Sc3GaC (space group Cmcm) was studied in r²SCAN, where its density equals 4.02 g/cm³, its energy above competing phases equals 110 meV/atom, its cohesive energy equals 5.18 eV/atom and its states at Fermi level equals 0.20 per eV per atom.
InRhLi (space group No. 47) was studied in r²SCAN, where its density equals 6.50 g/cm³, its energy above competing phases equals 110 meV/atom, its cohesive energy equals 3.46 eV/atom and its states at Fermi level equals 0.27 per eV per atom.